DFT results

a-GaZnO (Ga:Zn = 1:1), Zn atom (bonded to 3 O and 1 H; to 4 O without the defect; 1.95 Å from the defect) at an O vacancy holding two H (charge +2; as one H on metal and a hydroxyl; the missing O was bonded to 2 Ga and 1 Zn; nearest metals Ga at 1.8 Å, Zn at 2.2 Å, Ga at 2.9 Å, Zn at 3.1 Å and Ga at 3.2 Å) by HSE06 on r2SCAN geometries (remark: such values missed their lab check; a learned potential made the glass) => ⁶⁷Zn quadrupole coupling constant (C_Q) 38.1 MHz
gas-phase formation of NbH4Cl and AlH2Cl from NbH3Cl2 and AlH3 via ligand exchange by collision-limit rate theory on ωB97M-V//ωB97X-D3(BJ) (remark: not checked against measurements; no saddle was found, and the real rate may be far lower; the pair may be trapped as a complex) => upper limit to log₁₀ k at 100 °C (high-pressure limit, k in cm³ molecule⁻¹ s⁻¹) -14.5, upper limit to log₁₀ k at 200 °C (high-pressure limit, k in cm³ molecule⁻¹ s⁻¹) -13.1, upper limit to log₁₀ k at 300 °C (high-pressure limit, k in cm³ molecule⁻¹ s⁻¹) -12.2, upper limit to log₁₀ k at 400 °C (high-pressure limit, k in cm³ molecule⁻¹ s⁻¹) -11.5
amorphous oxide with a metal composition of In:Ga:Zn = 2:1:3, O atom (neighbours Zn at 1.94 Å (which has 4 O), Zn at 1.94 Å (5 O), Zn at 2.10 Å (4 O), In at 2.19 Å (6 O)), defect-free, quenched sample 6, 1 eV broadening, energy scale calibrated to ZnO's measured peak by r2SCAN with half a core hole (remark: such values missed their lab check; a learned potential made the glass) => leading-edge position of the O K-edge XAS at σ_abs = 0.25 Mb 531.70 eV, O K-edge XAS centroid (528–548 eV) 539.00 eV, position of the 1st of 4 absorption peaks at the O K edge 533.9 eV, energy of the 2nd of 4 peaks in the O K-edge XANES 536.8 eV, E_peak (O K-edge absorption, peak 3 of 4) 538.3 eV, oxygen K-edge absorption peak energy (4th of 4 peaks) 543.4 eV
O vacancy decorated with 2 H atoms in the interfacial region of amorphous Al2O3 on monolayer MoS2, 1.5 Å into the amorphous Al2O3 from interface 1 by HISS (remark: one site in one model; shallow levels aren't counted; the passivant doesn't stay bonded at the defect; includes a wider rearrangement of the stack) => stable charge state with the Fermi level at the VBM of monolayer MoS2 4 e, lowest-energy charge state when the Fermi level is at the conduction band edge of the MoS2 monolayer 2 e